First-principles data

RPBE on rescaled rev-vdW-DF2 geometries gives a single Pd-for-Co substitution 0.1 Å under the mixed Co–Si termination of CoSi(100) (remark: the same calculation in rev-vdW-DF2 missed its lab check on pure metals) a segregation energy E_seg with respect to the same type of site at a depth of 4.3 Å (negative if this site is favoured) of -1.32 eV.

r²SCAN (VASP) gives oxygen replacing silicon at the intrinsic stacking fault on the (111) plane in CSi (F-43m, no. 216) (in the q = 0 charge state) (remark: not checked against measurements) an E_seg at the site nearest the fault plane, negative for binding of -0.026 eV and a change in the fault energy per 1% of sites (of the Si sites, estimated for a dilute random solution) of 0.9 mJ/m².

RPBE on r²SCAN geometries predicts that Mn on Ti's site at the coherent twin boundary through the cations on (111) in TiN (Fm-3m) (remark: not checked against measurements) has an E_seg at the site nearest the fault plane, negative for binding of 0.060 eV and a minimum segregation energy among sites near the fault, negative if attractive of -0.007 eV.

HSE06 on r²SCAN geometries (VASP) predicts that Mn on Ga's site at the coherent twin boundary on (111) in GaP (F-43m) (a rotation twin, charge -1) (remark: not checked against measurements; uncertain by about 0.005 eV from the potential step across the fault) has a dopant segregation energy at the site closest to the fault plane, taken from the side of the polar fault with the lower dopant energy, negative values meaning segregation is favored of -0.022 eV.